Compound, Space group, Method, Result
bcc F6Te, "Im-3m, No. 229", DD-RSH-CAM, calculated band gap 13.3 eV
AgIn4Ni, "P4/mmm, No. 123", r2SCAN, lattice constant a 4.419 Å; lattice constant c 6.643 Å; density 8.012 g/cm³; mean distance to the nearest neighbour 2.706 Å